At the hybrid DFT (HSE06) level, descloizite (PbZnVO$_4$(OH)) shows a calculated E$_g$ of 4.12 eV.